Computed values

Task: estimate the PBE result for substitutional Cd on the Li site in LiPt2 [Fd-3m] (1/8 substitution).
Answer: density of states within about 0.4 eV of the Fermi level 0.391 states/eV per atom

Task: estimate the r2SCAN result for C substituting for B in Ru7B3 [P63mc] (16.7% C).
Answer: density of states within about 0.4 eV of the Fermi level 0.817 states/eV per atom

Q: What does r2SCAN give for a neutral vacancy on the Ni sublattice (site 1 of 2) in PtPd2Ni3Si3 [Amm2] (36-site supercell)?
A: The density of states within about 0.4 eV of the Fermi level is 0.239 states/eV per atom.

Task: estimate the PBEsol result for Ti7Nb3Si6 [P-62m].
Answer: density of states within about 0.4 eV of the Fermi level 0.842 states/eV per atom